Simulation summary

## PdRb2Te2 (Immm)
r2SCAN+rVV10 results
computed minimum direct energy gap: 1.42 eV